Calculations on Ba4PbTi5O15 [P4/mmm] (+2.25% biaxial strain in the (001) plane) with LDA+U yield a theoretical smallest valence-to-conduction band gap at the same k-point of 2.184 eV.